First-principles data

Au₄As₅P in Cm, no. 8
functional: DFT-r2SCAN
density: 8.963 g/cm³
mean distance to the nearest neighbour: 2.399 Å
lattice constant a: 6.138 Å
lattice constant b: 15.31 Å
lattice constant c: 4.985 Å
β of the conventional cell: 109.3 °

In5P4As in Cm
functional: DFT-r2SCAN
computed widest gap near the Fermi level: 0.809 eV
computed gap between filled and empty levels: 0.809 eV

CoNiGeSi in Pmn2₁, no. 31, (010) face, 10.7 Å slab
functional: AM05
work function: 4.5 eV

ScVGe₄ in F222, no. 22, (110) face, 8.7 Å slab
functional: DFT (LDA)
remark: doubtful: it includes the strain energy of another functional's geometry
surface energy: 1.5 J/m2

cobalt(II) selenide in P4/nmm, no. 129, atomically thin sheet, 4-layer slab
functional: PBE+D3(BJ)
remark: doubtful: the average over energy may be far from the value at the Fermi level itself, and can even change the other way
density of states within about 0.2 eV of the Fermi level: 1.161 states/eV per atom

dimolybdenum carbide in Pbcn, no. 60, (010) face, 6.1 Å slab
functional: BLYP
remark: doubtful: it includes the strain energy of another functional's geometry
surface energy: 2.4 J/m2

NiZn, (110) film, about 8 Å thick, with Mn for the outermost Zn
functional: BLYP
computed band gap: 0.0 eV

BaSrZnTeO₆ in F-43m, no. 216
functional: revTPSS
formation energy: -2.0 eV/atom

Ga₂Al₅As₅Sb₂ in R3m, no. 160, neutral antimony-on-aluminum antisite (SbAl) (site 3 of 5), 42-atom supercell
functional: DFT (LDA)
computed gap between filled and empty levels: 0.156 eV

GaAl₃As₂Sb₂ in Pm, no. 6
functional: PBE+D3
computed band gap: 0.4 eV

TaNb₃V₂N₆ in P3m1, no. 156
functional: MACE-MPA-0 (machine-learned potential)
shear modulus (Hill average): 131.4 GPa
Young's modulus (Hill average): 348.1 GPa
elastic constant C11: 554.0 GPa
elastic constant C12: 222.2 GPa
elastic constant C13: 193.2 GPa
elastic constant C33: 653.1 GPa

BeHg₂Zn in P2₁, no. 4, (001) face, 6.3 Å slab
functional: DFT-PBEsol
work function: 4.3 eV

ε-FeSi-type nickel monosilicide, (001) face, 4.5 Å slab
functional: DFT-r2SCAN
density of states within about 0.2 eV of the Fermi level: 0.396 states/eV per atom

boron phosphide in P-6m2, no. 187, neutral boron-on-phosphorus antisite (BP) (site 2 of 2), 36-atom cell, P-rich growth conditions
functional: MACE-MPA-0 (machine-learned potential)
remark: doubtful: it includes the strain energy of another functional's geometry
formation energy: 2.2 eV

HfTiGeSi₃ in C2, no. 5, (100) face, 6.5 Å slab
functional: DFT-PBE
remark: doubtful: it includes the strain energy of another functional's geometry
surface energy: 1.7 J/m2

FeScO₃ in R32, no. 155, neutral scandium vacancy (VSc), 40-atom supercell
functional: BLYP
net spin moment of the cell: 3 μB
largest spin moment on one atom: 3.663 μB

AlGa₂P₃ in Cmc2₁, no. 36, (100) face, 5.8 Å slab
functional: PBE0@PBE
ionization potential: 6.5 eV

delta-niobium nitride
functional: DFT-r2SCAN
remark: doubtful
density of states within about 0.4 eV of the Fermi level: 0.511 states/eV per atom

Ag6ZnIn in P4/mmm, neutral Zn-on-In antisite, 32-atom cell
functional: DFT-PBE
density of states within about 0.4 eV of the Fermi level: 0.300 states/eV per atom

B₂NAs in C2/m, no. 12
functional: DFT-r2SCAN
density of states within about 0.2 eV of the Fermi level: 0.130 states/eV per atom

HfPt₂Se₅Te in Cm, no. 8
functional: optB88-vdW
volume: 25 Å³/atom

MnFe₂Si in Fm-3m, no. 225
functional: DFT-PBEsol
mean Fermi velocity: 1.301 10⁵ m/s
spin polarisation near the Fermi level: 97.78 %
largest spin moment on one atom: 2.376 μB

GaAlAsSb in P3m1, no. 156, silicon on the arsenic site (SiAs), with 11.1% silicon
functional: DFT-PBE
lattice constant a: 4.192 Å
lattice constant c: 6.988 Å
mean distance from the doped site to its 4 nearest neighbours: 2.453 Å
change in volume per atom: -0.383 %

Nb₂SnWS₄Se₄ in Pmm2, no. 25
functional: PBE+D3(BJ)
remark: doubtful: the cell and its end members may not have kept one structure
energy of mixing from NbWS2Se2 and NbSnS2Se2 in the Pmm2 structure: 61.29 meV/atom

Ti₃AlN₄ in P3m1, no. 156, (11-20) face, 6.4 Å slab
functional: DFT-PBEsol
mean distance to the nearest neighbour: 1.876 Å
distance between the film's outermost nuclei: 4.960 Å
shortest distance between two atoms: 1.806 Å

In₅PAs₄ in Cm, no. 8, neutral indium vacancy (VIn) (site 1 of 5), 30-atom supercell, referenced to the pure elements
functional: MACE-MPA-0 (machine-learned potential)
formation energy: 2.3 eV

PtTe2 in P-3m1, neutral Pt-on-Te antisite, 27-atom cell, Pt-rich
functional: DFT (LDA)
remark: doubtful: it includes the strain energy of another functional's geometry
formation energy: 0.9 eV

HfZrS₄ in P-3m1, no. 164, neutral sulfur vacancy (VS) (next to 3 Hf), biaxial ε∥ = +1.5% on (0001), 24 atoms/cell
functional: vdW-DF-cx
remark: doubtful: the moment doesn't fit the electron count, so bands are partly filled on this k-mesh
net spin moment of the cell: 1.257 μB
largest spin moment on one atom: 0.313 μB

orthorhombic barium chloride in Pnma, no. 62, (001) face, 4.7 Å slab
functional: rev-vdW-DF2
ionization potential: 7.9 eV

Al₂InP₂As in Cm, no. 8
functional: DFT-PBE
hole mass (harmonic mean over directions): 0.248 m_e
energy of mixing from In3P2As and Al3P2As in the Cm structure: 14.65 meV/atom

GeSi₁₁ in C2, no. 5, neutral interstitial hydrogen (Hᵢ), 36-atom supercell
functional: DFT-HSE06
computed widest gap near the Fermi level: 1.031 eV
computed gap between filled and empty levels: 0.000 eV

ZnSnO3 in C2/m, (100) surface, 12.6 Å film
functional: HSE06@PBE
electron affinity: 5.4 eV